- AlEt3 adsorbed on Si(100)-(2×1), with one H on each dimer atom, coverage 0.85 per nm², intact: RPBE-D3//r²SCAN+rVV10 (remark: not checked against measurements; counts from the monomer, though the vapour can be largely dimers) energy of adsorption, negative when adsorption is favorable -0.62 eV
- Σ39 (111) twist grain boundary in fcc Al: RPBE (remark: the same calculation in r2SCAN missed its lab check) grain boundary energy 0.220 J/m²
- the gas-phase dissociative electron attachment e⁻ + MoBr2(CO) → MoBr(CO) + Br⁻: ωB97M-V//ωB97X-D3(BJ) (remark: not checked against measurements) reaction threshold energy from thermochemistry at 0 K -0.28 eV
- amorphous InGaZnO4 (cooled at 270 K/ps), In atom (bonded to 5 O; 2.98 Å from the defect) at interstitial H (charge -1; as a hydroxyl; nearest metals In at 2.6 Å, In at 2.7 Å, Ga at 2.8 Å, In at 2.8 Å and In at 3.0 Å): LAK on r²SCAN geometries (remark: such values missed their lab check, which had only other elements; a learned potential made the glass; metals trap two of the electrons, and in HSE06 such forms are almost never as stable as charge +1; includes a lasting rearrangement of the glass; the sign means little, as η is near 1) C_Q(¹¹⁵In) -145 MHz
- Na adatom defect on a suspended 1T-PtSe2 monolayer: dielectric-dependent range-separated hybrid r²SCAN (remark: depends on the cell's size; such values missed their lab check) (+1/0) level relative to the valence band maximum 1.66 eV, (+1/0) level's depth below the conduction band minimum 0.82 eV, charge-state transition energy E(+1/0) on the absolute vacuum scale -4.79 eV
- 4H-carborundum, vacant carbon site neighboring arsenic replacing silicon, 4H stacking, q = -1, on lattice sites C (4 × Si, d = 1.89 Å) and Si (4 × C, d = 1.89–1.90 Å): r2SCAN (remark: such values missed their lab check) C 1s binding-energy shift from the defect-free crystal in the initial-state approximation (average of 2 atoms 3.9 Å from the defect center) -0.55 eV
- regular Hf-O bond near the a-HfO2/a-InGa3Zn2O8 interface, 3.0 Å into the amorphous HfO2 from interface 1, total charge 0, reaction: Hf-O + H2O → Hf-OH + H-O: RPBE (remark: one path at one site in one model; a route with other bond changes is lower; may include a change elsewhere in the stack; the reactants have a lower arrangement; not checked against measurements) forward reaction barrier 1.28 eV
- clean (110) surface of molybdenum, reaction BuCCH → C6H9* + H* (by C-H scission; BuCCH = 1-hexyne), in-plane cell area 1.12 nm², pressure of the gas 10 Pa: transition-state theory on rev-vdW-DF2//r²SCAN+rVV10 (remark: this method missed its lab check on sticking probabilities) Arrhenius parameter E_a for the rate constant from the adsorbed state at 250 °C 0.95 eV, log k (base 10, k in s⁻¹) for the surface reaction from the adsorbed state at 250 °C 4.3, log10(k_rev/s⁻¹) at 250 °C 3.1, log10 of the reaction probability per surface collision at 250 °C 0.0